With SCAN+rVV10, we obtain for CdY2PbO6 in R3 a formation energy of -2.54 eV/atom.
Calculations on V4GeSiN2 in P-6m2 with WC (remark: doubtful: it includes the strain energy of another functional's geometry) yield a formation energy of -0.85 eV/atom.
Calculations on trigonal Ga2V4CN in P-3m1, trigonal with DFT-r2SCAN yield a formation energy of -0.74 eV/atom.
With PET-MAD-S 1.6 (machine-learned potential), we obtain for ZrVSn in I4/mmm a formation energy of -0.35 eV/atom.